crystal  symmetry  case  method  ballistic conductance per area (across the (001) plane) [×10¹⁵ S/m²]  ballistic conductance per area (across the (100) plane) [×10¹⁵ S/m²]  ballistic conductance per area (across the (010) plane) [×10¹⁵ S/m²]  ballistic conductance per area (across the (110) plane) [×10¹⁵ S/m²]  ballistic conductance per area (across the (101) plane) [×10¹⁵ S/m²]  ballistic conductance per area (across the (011) plane) [×10¹⁵ S/m²]
TlAu3Rb2  Pmma  r2SCAN-optimized geometry with lattice parameters a < b < c  HSE  0.0698  0.0978  0.0666  0.0906  0.0920  0.0651